When PbCdSn2Se4 [P2/m] (+1.6% biaxial strain in the (001) plane) is calculated with DFT-LDA, the calculated band gap is 0.0 eV.